Computed values

polar orthorhombic (Pca21) ZrO2 with Y on 6.25% of the cation sites and compensating vacancies on 1.56% of the O sites, (001)-oriented film at 0% biaxial strain, single Zr30Y2O63 special quasirandom structure, lowest unconstrained polarization-switching path found for 32 formula units / DFT (PBEsol) (remark: not checked against measurements) / energy barrier to polarisation reversal, ΔE_b: 27.7 meV per formula unit
polar orthorhombic (Pca21) ZrO2 with Sc on 6.25% of the cation sites and compensating vacancies on 1.56% of the O sites, (111) film at +2% biaxial strain, one quasi-random Zr30Sc2O63 cell, uniform polarization reversal through the tetragonal structure / HSE06 on r²SCAN+rVV10 geometries (remark: not checked against measurements) / energy barrier to polarisation reversal, ΔE_b: 25.5 meV per formula unit